[HSE06] ilmenite-type LiAsO3 (space group R-3): theoretical min. direct gap = 6.12 eV
[r²SCAN+U] Cs3NiGeO5 (space group Cc): largest atomic magnetic moment = 0.78 μ_B, saturation magnetization = 0.00 T, ferromagnetic stabilization energy relative to the lowest competing magnetic order = -3 meV per magnetic atom
[r²SCAN+D4] monoclinic NbBr₅ (niobium bromide) (space group C2/m): net magnetic moment μ = 0.00 μB/atom
[PBE] monoclinic MnV₂O₆ (manganese vanadium oxide) (space group C2/m): largest atomic magnetic moment = 3.78 μ_B, saturation magnetization = 0.00 T, ferromagnetic stabilization energy relative to the lowest competing magnetic order = -1 meV per magnetic atom
[r²SCAN+U] tetragonal Cr₂SbO₆ (space group P4₂/mnm): largest atomic magnetic moment = 2.16 μ_B, saturation magnetization = 0.63 T, magnitude of the spin polarization at the Fermi level = 100 %, ferromagnetic stabilization energy relative to the lowest competing magnetic order = 25.4 meV per magnetic atom
[PBE] cubic Sc₂OsSi (scandium osmium silicide) (space group Fm3̄m): V/N = 17.0 Å^3/atom
[HSE06] Ca2H(BH4)3 (space group Pm): theoretical band gap Eg = 4.77 eV
[r²SCAN+rVV10] rhombohedral IrO₃ (iridium oxide) (space group R3̄c): density = 9.53 g/cc, ΔE vs. competing phases = 103 meV per atom, cohesive energy = 4.69 eV/atom, density of states at the Fermi energy = 0.43 per eV per atom
[r²SCAN] hexagonal Lu-Ag-Pb compound LuAgPb (space group P6̄2m): V/N = 23.6 Å^3/atom
[HSE06+D3] rhombohedral Li₂ZrI₆ (lithium zirconium iodide) (space group R3̄): enthalpy of formation = -1.20 eV/atom
[r²SCAN] orthorhombic Co-Ni-Zn compound Co₂Ni₃Zn₅ (space group C222₁): net magnetic moment μ = 0.00 μB/atom
[r²SCAN] monoclinic PaCoGe (protactinium cobalt germanide) (space group C2/m): theoretical band gap Eg = 0.00 eV